Compound; Space group; Method; Result
Sn₂MnBa₃O₉; No. 164; r2SCAN+U; "Mn–O nearest-neighbor distance 1.95 Å; Sn–O nearest-neighbor distance 2.05 Å; Ba–O nearest-neighbor distance 2.84 Å"
Cr₃GaMn₂Se₈; No. 166; DFT (r2SCAN); "Mn–Se nearest-neighbor distance 2.50 Å; Cr–Se nearest-neighbor distance 2.55 Å; Ga–Se nearest-neighbor distance 2.59 Å"
Ga₂SrBa₂O₆; No. 139; DFT (r2SCAN); "Ga–O nearest-neighbor distance 1.88 Å; Sr–O nearest-neighbor distance 2.59 Å; Ba–O nearest-neighbor distance 2.75 Å"
Tl2HgBr8; C2/m; r2SCAN+rVV10; "Tl–Br nearest-neighbor distance 2.53 Å; Hg–Br nearest-neighbor distance 2.79 Å"